| crystal | space group | method | remark | electron effective mass [m0] |
|---|---|---|---|---|
| tetragonal lutetium orthotantalate | P-4m2 | PBEsol | doubtful | 0.64 |